First-principles data

Ag4Cu2Al7In (Cm) (far pair) was studied in PET-OMAD-S (machine-learned potential), where its defect–defect interaction energy (negative if attractive) equals -0.059 eV.
Within PET-OMAD-S (machine-learned potential), Ba₇LaBi₂Se₄ (#6) (two dopants in close proximity) is found to have a defect–defect interaction energy (negative if attractive) of -0.317 eV.
Y₁₂Pb₂As₇Sb₇ (#2) (two dopants in close proximity) was studied in PET-MAD-S 1.6 (machine-learned potential), where its defect–defect interaction energy (negative if attractive) equals 0.023 eV.
V9Zn2Si16 (P1) (far pair) was studied in r²SCAN (remark: doubtful), where its defect–defect interaction energy (negative if attractive) equals 0.198 eV.
Mg₇CoGe₆O₂₁ (#2) (two dopants in close proximity) was studied in GGA-PBEsol (remark: doubtful: the cells may differ in a second way, such as a distortion that only some of them made, so their differences needn't come from the stated change), where its defect–defect interaction energy (negative if attractive) equals -0.361 eV.
Within r2SCAN+D3(BJ)-ATM, SrMo15 (R-3m) (far pair) (remark: doubtful) is found to have a defect–defect interaction energy (negative if attractive) of 0.185 eV.
Zr₇SnNb₂C₄N₆ (#8) (distant pair) was studied in PET-OMat-S (machine-learned potential), where its defect–defect interaction energy (negative if attractive) equals -0.013 eV.
Within MACE-MPA-0 (machine-learned potential), Cd6Hg2PS7 (Cmm2) (middle pair) is found to have a defect–defect interaction energy (negative if attractive) of 0.152 eV.
Within r²SCAN, Ag₈PdZnAl₂ (#99) (intermediate pair) (remark: doubtful) is found to have a defect–defect interaction energy (negative if attractive) of -0.170 eV.
In₃Ga₂AlGeSb₅ (#42) (intermediate pair) was studied in optB86b-vdW (remark: doubtful: it includes the strain energy of another functional's geometry), where its defect–defect interaction energy (negative if attractive) equals -0.012 eV.
Ag₄Zn₂Sn₂S₂Te₅I (#1) (intermediate pair) was studied in MACE-MPA-0 (machine-learned potential), where its defect–defect interaction energy (negative if attractive) equals -0.085 eV.
Within PET-OMAD-S (machine-learned potential), Ca₂La₂Ag₈Si₇Ge (#8) (intermediate pair) is found to have a defect–defect interaction energy (negative if attractive) of 0.046 eV.